Q: What does r²SCAN+rVV10 give for the etch step *WO2F + *F → WO2F2(g) (the W is an adatom, and takes F from the terrace) on W(110) with 3.5 F per nm² on its terrace (1.13 nm² cell) (remark: other bonds change too; the saddle may be that of another motion)?
A: The W-F separation at the saddle point (bond formed in the reaction) is 3.31 Å, the r‡(W-F), shorter of two cleaved bonds is 2.83 Å, the W-F distance at the transition state, a bond that the reaction breaks, longer of two is 3.52 Å and the ν$_{imag}$ of the transition state (lower bound) is 113 1/cm.

Q: What does r²SCAN+rVV10 give for the reaction WF6 → WF5* + F* (with further changes of bonds) on disordered RuO2 layer on Ru(0001), with 3.8 OH per nm² (a model of ruthenium's native oxide) (1.57 nm² cell) (remark: one patch of a glass that a learned potential made)?
A: The W–F separation at the saddle point for the bond that breaks is 2.83 Å, the lower bound on the magnitude of the imaginary vibrational frequency at the transition state is 51 1/cm and the ZPE correction to the transition-state energy, relative to the separated reactants is 0.01 eV.